Simulation summary

compound & space group & case & method & remark & result \\
\hline
W(CH3)6 adsorbed on Si-terminated tetragonal WSi2(112) precovered with 4.8 CH3 per nm² & - & 1.24 nm² cell & optB88-vdW//rev-vdW-DF2 & the same calculation in rev-vdW-DF2 missed its lab check on clean surfaces & binding energy to the surface (negative if bound) -0.50 eV; change in adsorption energy relative to the clean surface (positive = weaker binding) 0.23 eV \\
an O vacancy near the interface of SiO2 on Si0.5Ge0.5(001) strained to Si & - & 0.9 Å into the Si0.5Ge0.5 from interface 1, total charge 0, reaction: Si-Si + H2O → Si-OH + H-Si & RPBE + transition-state theory with a kT/h prefactor & one path at one site in one model; the bonds that change differ from those named; the reactants have a lower arrangement; not checked against measurements & log10 of the forward rate constant (s⁻¹) from the ZPE-corrected barrier at 125 °C 8.0; log10 of the forward rate constant (s⁻¹) from the ZPE-corrected barrier at 400 °C 10.3 \\
single sulfur atom on a pristine suspended graphene membrane & - & - & r2SCAN+rVV10 & r2SCAN+rVV10 missed the one such barrier measured; bonds of the sheet break open & energy at the translocation transition state referenced to the gas-phase atom 9.02 eV \\
amorphous In-Ga oxide (In:Ga = 1:5) & - & In atom (bonded to 5 O and 1 H; to 5 O without the defect; 2.19 Å from the defect) at interstitial H (charge -1; as H on metal; nearest metals Ga at 1.5 Å, In at 2.2 Å, Ga at 2.7 Å, Ga at 3.1 Å and Ga at 3.2 Å) & HSE06 on r2SCAN geometries & such values missed their lab check, which had only other elements; a learned potential made the glass; usually not the lowest form at this charge & ¹¹⁵In NQCC (C_Q) -235 MHz \\
adsorbate-free RuO2(110) & - & ordered monolayer of the carboxylic acid C19H38O2 (R-COOH → RCOO* + H*, R = octadecyl, H* on a surface anion), 2.55 molecules per nm², 1 per cell & rev-vdW-DF2 & not checked against measurements; r2SCAN+rVV10's magnetism here may be an artefact & work function of the surface without the monolayer 5.67 eV \\
a-In–Ga–Zn–O with cation ratio In:Ga:Zn = 4:1:1 & - & O atom (bonded to 3 In; 3.13 Å from the defect) at an O vacancy holding one H (charge -1; as H on metal; the missing O was bonded to 4 In; nearest metals In at 1.6 Å, In at 2.0 Å, In at 2.3 Å, In at 2.7 Å and In at 3.8 Å) & r2SCAN meta-GGA & such values missed their lab check; a learned potential made the glass; it may ionize in a larger cell; metals trap two of the electrons, and in HSE06 such forms are almost never as stable as charge +1 & nuclear quadrupole coupling constant C_Q of ¹⁷O 5.01 MHz; EFG tensor asymmetry 0.31 \\
solid Y(phen)(acac)3 & - & molecular crystal, space group P21/c, 4 formula units per primitive cell, hypothetical packing copied from the Er analogue & r2SCAN+rVV10//rev-vdW-DF2 & the same calculation in rev-vdW-DF2 missed its lab check on differences between like compounds & static energy of sublimation ΔE_sub, phonons and molecular vibrations excluded 202.5 kJ/mol; molar enthalpy of sublimation at T = 298 K, taken as the electronic sublimation energy minus 2RT 197.5 kJ/mol \\
the reaction CH* → C* + H* on Ni-terminated δ-Ni2Si(100) (axes b < a < c) precovered with 13.4 Si per nm² & - & 1.05 nm² cell & harmonic transition-state theory on rev-vdW-DF2 & this method missed its lab check on clean surfaces' barriers; the surface itself rearranges & common logarithm of the rate constant of the back reaction in s⁻¹ per site, at 300 °C and unit coverages 1.5 \\
short-circuited Pt(111)/Hf0.5Zr0.5O2(111)/Pt(111) capacitor with the film in the ferroelectric Pca2_1 phase & - & 6 cation planes thick, ordered alloy, fcc Pt strained to fit the film, abrupt single-domain model, polarization counted from cubic fluorite, with 1/2 H added for each outermost cation at its top interface & LDA on r2SCAN+rVV10 geometries & not checked against measurements; an electrode reconstructed; such voltages were far off in lab checks, mostly with the wrong sign & built-in bias from the top-minus-bottom electron barrier difference at zero electric displacement -0.22 V \\
Ir(111), with a quarter layer of O in fcc hollows (2×2) & - & C atom (bonded to 3 C and Ir) of intact adsorbed (1,5-cyclooctadiene)(ethylcyclopentadienyl)iridium, coverage 0.98 per nm² & r2SCAN+rVV10 & - & smallest bond length d(C–C) 1.41 angstrom; length of the longest carbon–carbon bond 1.49 angstrom; d(C–Ir) 2.37 angstrom; height along the surface normal, measured from the adsorbate-free slab's topmost heavy atom 2.9 angstrom \\
AlN (aluminum nitride) & - & Be(Al)-Ti(Al) complex, charge 0 & r2SCAN meta-GGA & such values missed their lab check, which had only other elements & Al 2p binding-energy shift from the defect-free crystal in the initial-state approximation (average of 2 atoms 2.7 Å from the defect center) 0.02 eV; Al 2p binding energy shift relative to defect-free bulk in the initial-state approximation (single atom 3.7 Å from the defect centre) -0.05 eV; Al 2p binding energy shift relative to defect-free bulk in the initial-state approximation (single atom 4.0 Å from the defect centre) -0.18 eV; Al 2p binding-energy shift from the defect-free crystal in the initial-state approximation (average of 2 atoms 4.3 Å from the defect center) -0.19 eV; Al 2p binding-energy shift from the defect-free crystal in the initial-state approximation (average of 2 atoms 4.5 Å from the defect center) 0.23 eV \\
initially bare 4H-SiC(11-20), after adsorbing 14.9 HF per nm² & - & removal of one surface atom as CF4(g), 1.07 nm² cell & HSE06//r2SCAN+rVV10 & not checked against measurements; a rebuilt layer, which a real surface needn't reach; an upper bound & removal energy at the easiest site found, with any ligands taken from the surface 10.67 eV \\
Pt at the coincidence interface of Cu(111) with two sheets of graphene & - & one solute atom per 0.66 nm², matched at 12:13 surface cells, rotated by 16.1°, graphene strained by -1.5% and -1.5% & r2SCAN+rVV10 & the same calculation in r2SCAN missed its lab check; an idealized interface, with no sites tried inside the graphene & W_sep(with solute) − W_sep(clean) per solute atom (Rice-Wang, solute on the graphene fracture surface) 5.17 eV; work-of-separation change per unit area (solute on the graphene free surface after fracture) 1.26 J m-2 \\
gaseous Rh(thd)(CO) & - & name: carbonyl(2,2,6,6-tetramethyl-3,5-heptanedionato)rhodium & G0W0@ωB97X-D3(BJ)//ωB97X-D3(BJ) & not checked against measurements & ionisation energy of occupied level 19, counted from the highest, degenerate levels grouped 15.3 eV; ionisation energy of occupied level 20, counted from the highest, degenerate levels grouped 15.3 eV; ionisation energy of occupied level 21, counted from the highest, degenerate levels grouped 15.9 eV; ionisation energy of occupied level 22, counted from the highest, degenerate levels grouped 16.6 eV; ionisation energy of occupied level 23, counted from the highest, degenerate levels grouped 16.6 eV; ionisation energy of occupied level 24, counted from the highest, degenerate levels grouped 17.3 eV \\
fluorinated (111) surface of cubic bixbyite In2O3 with 3.4 bridging F atoms per nm² & - & surface In atom (bonded to 5 O, and to Cl of the adsorbate; 1.3 Å below the adsorbate-free surface's top heavy atom) beside reacted SiMe3Cl (split into C3H9FSi (with F from the slab, with no bond to the surface) and Cl (on In)), coverage 0.56 per nm² & r2SCAN ΔSCF on r2SCAN+rVV10 geometries & its lab check passed, but had no case like this; its calibration, in a metal, may not carry over; other products may be lower & binding energy E_b of the indium 3d5/2 level with respect to the vacuum level of the surface without adsorbates (calibrated to one measured line) 450.06 eV \\
Si & - & Au(Si)-Ga(Si) complex, charge -1, spin 1/2, about Cs symmetry, nucleus: Si with 4 Si at 2.35 to 2.37 Å, 2.36 Å from the atom with the most spin, mean of 2 alike & r2SCAN on HSE06 geometries & - & spin-up minus spin-down electron count in the atom's Voronoi cell 0.036 electrons \\
a-Ga-Zn-O (cation ratio Ga:Zn = 2:1) & - & O atom (bonded to 2 Ga and 2 Zn; 2.84 Å from the defect) at an O vacancy (charge 0; the missing O was bonded to 3 Ga; nearest metals Ga at 1.5 Å, Ga at 1.9 Å, Ga at 2.2 Å, Ga at 3.1 Å and Zn at 3.4 Å) & r2SCAN meta-GGA & not checked against measurements; a learned potential made the glass; includes a lasting rearrangement of the glass; with the core hole its sign may differ & O 1s XPS binding energy shift (initial-state approximation) referenced to the mean of all O sites in the defect-free film 1.00 eV; ΔE_B(O 1s, initial state) with respect to the same site in the defect-free cell 0.04 eV \\
α-cristobalite SiO2(101) with 4.9 single silanols per nm² & - & surface O atom (bonded to Si, and to Zr of the adsorbate; 0.2 Å below the adsorbate-free surface's top heavy atom) beside the adsorbed product of the step O-Zr(C5H5)(NMe2)2* + O3 → O-Zr(NMe2)2(C5H5O3)* (earlier: ZrCp(NMe2)3 binds at O-H and loses NMe2 as HNMe2), coverage 0.61 per nm² & HSE06 ΔSCF on r2SCAN+rVV10 geometries & its lab check passed, but had no case like this; the product may have lower forms & binding energy E_b of the oxygen 1s level with respect to the vacuum level of the surface without adsorbates (calibrated to one measured line) 536.34 eV; binding energy offset of the oxygen 1s photoemission peak from the substrate's own peak -1.61 eV \\
amorphous Al2O3 capacitor with Mo(110) electrodes and 6.2 excess O atoms per nm² & - & Mo atom (bonded to 1 O at 2.08 Å, 1 H at 2.13 Å and 6 Mo at 2.58 to 3.20 Å; bonded to the added H; in the electrode's outer plane) at H on O's site (1.0 Å outside the electrode's outer plane) in a stack & LAK ΔSCF on r2SCAN geometries & atoms' shifts narrowly missed their lab check; one small model of the interface; the stack has a lower, rebuilt form & Mo 3d5/2 XPS peak position in binding energy (E_F = 0, calibrated to one measured peak) 228.14 eV; Mo 3d binding energy shift with respect to the average peak position within the electrode without the defect 0.02 eV \\
Si2N2O & Cmc21 & Ge on Si's site, net spin 1 μB at charge -1 and 0 μB at charge -2 & r2SCAN meta-GGA & one charge is never the lowest (negative U); it has rearranged away from the named sites; the same atoms are lower as another defect; one vibration describes it poorly; such values missed their lab check & Huang-Rhys parameter for charge state -1, from the relaxed geometry of charge state -2 63; 1D effective phonon energy ħΩ, charge -1, -1/-2 CCD 32 meV; Huang-Rhys parameter for charge state -2, from the relaxed geometry of charge state -1 68; 1D effective phonon energy ħΩ, charge -2, -1/-2 CCD 26 meV; PL band width W(0 K) for hole capture by the -2 state 0.48 eV \\
GaAs (gallium arsenide) & - & S(As)-Va(As) complex, net spin 1 μB at charge +1 and 0 μB at charge 0 & HISS & one charge is never the lowest (negative U); such values missed their lab check & reorganization energy in charge state 0, from the optimized geometry of charge state +1 0.43 eV \\
baddeleyite-type HfO2 & - & Ca(Hf)-H(i) complex, net spin 1 μB at charge 0 and 0 μB at charge -1 & HISS + one-dimensional multiphonon theory with HSE06 coupling & one charge is never the lowest (negative U); the host also self-traps holes; from an extrapolated curve; near or past the s-wave limit, so it only shows fast capture; such values missed their lab check badly, and real capture can be far faster & σ_p(T = 300 K) for direct multiphonon capture of a hole at a defect of charge -1 9e-13 cm² \\
I adatom on the Rh(111) surface with an initial I areal density of 5.0 nm⁻² & - & 1.01 nm² cell & r2SCAN+rVV10//rev-vdW-DF2 & the same calculation in rev-vdW-DF2 missed its lab check on clean surfaces; the slab's lower magnetic state isn't used & binding energy to the surface (negative if bound) -2.41 eV; change in adsorption energy relative to the clean surface (positive = weaker binding) 1.21 eV \\
Ni3Si (nickel silicide) & Pm-3m & Pd(Si) & optB86b-vdW on r2SCAN geometries & not checked against measurements & Pd impurity formation energy, referenced to bulk Pd and bulk Si 2.85 eV \\